Simulation summary

HISS run on UTi2O6 (space group C2/m), (110) surface, 3.4 Å film finished: net magnetic moment μ = 0.22 μB/atom
DFT-r2SCAN run on Pd20Te7 (space group R-3), Mn substituting for Pd (site 3 of 4), 1 in 20 finished: unit-cell edge length a = 11.97 Å, unit-cell parameter c = 11.26 Å, ΔV/V (per-atom volumes) = 0.476 %
SevenNet-l3i5 (machine-learned potential) run on IrLaGeN (space group P4/nmm) finished: V/N = 17.7 Å^3/atom
r²SCAN+rVV10 run on BaAu2SiSe4 (space group I222), (001) surface, 8.2 Å film finished: valence band maximum below the vacuum level = 5.66 eV